When EuIn₂Ge₂ (P4mm) is calculated with PET-OMat-S (machine-learned potential), the compression modulus is 35 GPa.
We ran PW91 on PdPtGeSi (P2₁) (2 + 2 superlattice) and found that its average volume per atom is 16.2 A^3/atom.